First-principles data

When Si₂CGe (I4̄2d, tetragonal) ((001) biaxial strain, ε = +1%) is calculated with GFN1-xTB (tight binding) (remark: doubtful), the hole eff. mass (directional harmonic avg.) is 0.645 m₀.

We ran PBEsol on SrPbZr₂O₆ (I4̄2m, tetragonal) (remark: doubtful) and found that its hole eff. mass (directional harmonic avg.) is 1.661 m₀.

When SrAl₂TiO₆ (R32, rhombohedral) is calculated with PBE+U, the hole eff. mass (directional harmonic avg.) is 1.387 m₀.

We ran GFN1-xTB (tight binding) on ZrSi₇C₈ (P3m1, trigonal) and found that its hole eff. mass (directional harmonic avg.) is 1.264 m₀.

When RbOH (Cmcm) (+3% shear strain between [010] and [001]) is calculated with PBE (remark: doubtful), the hole eff. mass (directional harmonic avg.) is 2.081 m₀.

We ran PBEsol on Zr₃Ge₃N₈ (R3, rhombohedral) and found that its hole eff. mass (directional harmonic avg.) is 1.415 m₀.

We ran PBE on In₃ScO₆ (R3, rhombohedral) (at the lattice parameters of In₃AlO₆) (remark: doubtful) and found that its hole eff. mass (directional harmonic avg.) is 1.911 m₀.

We ran PBE on titanium orthosilicate (Pmma, orthorhombic) ((001) biaxial strain, ε = +0.75%) and found that its hole eff. mass (directional harmonic avg.) is 1.342 m₀, its strain-induced change in total energy is 0.614 meV/atom and its mean in-plane stress (negative in compression) is 0.653 GPa.

When Cd2SSe (Cm) (+4.5% shear strain between [100] and [010]) is calculated with LDA, the hole eff. mass (directional harmonic avg.) is 0.191 m₀, the strain-induced change in total energy is 2.480 meV/atom and the shear stress σ_s is 0.681 GPa.

When zinc-blende CuCl (F-43m) is calculated with PBE, the hole eff. mass (directional harmonic avg.) is 0.797 m₀. Experiment gives it a hole mass of 1.8 m_e (from exciton reduced and total masses, exciton spectroscopy).

We ran r²SCAN on CaIn2ZrO6 (R32) (remark: doubtful) and found that its hole eff. mass (directional harmonic avg.) is 1.469 m₀.

We ran r²SCAN on Ga₃P₂As (Imm2, orthorhombic) (+2.4% axial strain along [001] at fixed cross-section) and found that its hole eff. mass (directional harmonic avg.) is 0.180 m₀, its strain-induced change in total energy is 4.945 meV/atom and its applied uniaxial stress (σ > 0 for tension) is 3.144 GPa.

We ran r²SCAN on Ge4SSe2Te (Pm) (+2% biaxial strain in the (001) plane, other dimensions held) and found that its hole eff. mass (directional harmonic avg.) is 0.758 m₀.

When ScIn₂AlO₆ (R3, rhombohedral) (+1% [0001] uniaxial strain) is calculated with PBE (remark: doubtful), the hole eff. mass (directional harmonic avg.) is 2.251 m₀.

We ran r²SCAN on La₄Y₂O₉ (C2/m, monoclinic) ((100) biaxial strain, ε = -0.75%) and found that its hole eff. mass (directional harmonic avg.) is 1.759 m₀, its strain-induced change in total energy is 0.997 meV/atom and its mean in-plane stress (negative in compression) is -1.293 GPa.

When AlB₇N₈ (P6̄m2, hexagonal) (under 3 GPa) is calculated with optB88-vdW, the hole eff. mass (directional harmonic avg.) is 1.361 m₀.